At the DFT (PBE) level, Ti4CN (space group P2/c) shows a D(E) averaged from about 0.4 eV below to about 0.4 eV above E_F of 0.604 states/eV per atom.
According to SevenNet-l3i5 (machine-learned potential), Au6AsPO8 (space group P23) has an average volume per atom of 15.6 Å3/atom.